DFT results

| Crystal | Symmetry | System | Method | Remark | Result |
|---|---|---|---|---|---|
| Au2 Mg1 Y1 | P4/mmm, tetragonal | neutral vacancy on the gold sublattice (V(Au)), 32-atom host supercell, chemical potentials taken from the elemental phases | LAK | doubtful: it includes the strain energy of another functional's geometry | formation energy E_f 1.36 eV |
| Fe1 Ga1 Zr1 | P6̄2m, hexagonal | - | DFT-PBEsol | - | V/N 15.1 Å³ per atom |
| ZrReSe4 | C2/m | sheet, 1 layer | r2SCAN+rVV10 | - | mean nearest-neighbour (NN) spacing 2.559 Å; thickness between the outermost atoms 3.611 Å; a-axis lattice constant 6.943 Å; b 12.17 Å |
| Cr1 Hf1 Mo2 N4 | Pm, monoclinic | neutral chromium-on-hafnium antisite (Cr(Hf)) (site 2 of 2), simulation box of 32 atoms | DFT-r2SCAN | - | mean outward NN displacement Δr around the defect -0.069 Å; maximum displacement of a host atom from its unrelaxed position 0.087 Å |
| (112̄0) Al2 Co3 Cu2 surface | R3m, rhombohedral | 3.9 Å slab | DFT-PBEsol | - | DOS near E_F (about ±0.2 eV) 0.797 states/eV per atom; spin polarization P close to the Fermi level -53.75 %; largest on-site spin moment 1.908 μ_B |
| (001) Cu5 Pt4 surface | I4/mmm, tetragonal | 5.7 Å slab | DFT-r2SCAN | - | DOS near E_F (about ±0.2 eV) 0.870 states/eV per atom |
| Mg1 Se2 Zn1 | P3m1, trigonal | antimony substituting for selenium (Sb(Se)) (next to 1 Mg and 3 Zn), site fraction 1/18 | DFT-PBEsol | - | substitutional energy 2.63 eV |
| Ni5 P1 Pt6 | Immm, orthorhombic | - | BEEF-vdW | - | net spin moment 0.35 μB/atom |